Simulation summary

| crystal | method | remark | enthalpy of the singlet transition state relative to the separated reactants at 298 K [kJ mol⁻¹] |
|---|---|---|---|
| gas-phase formation of GaH₃ and CH₄ from GaH₂(CH₃) and H₂ by protonolysis | PW6B95-D3(BJ)//ωB97X-D3(BJ) | the same calculation in ωB97M-V missed its lab check on activation energies | 128.5 |